cation–anion codoped Pca2₁ HfO2 (Sc on 3.12% of cation sites, F on 1.56% of anion sites) (no applied stress, one SQS realization with cell contents Hf31ScO63F) was studied in LDA, where its mean static permittivity (at fixed strain) equals 20.8, its static permittivity along the long axis a (at fixed strain) equals 18.8, its static permittivity along b (at fixed strain) equals 22.9 and its static permittivity along the polar axis c (at fixed strain) equals 20.9.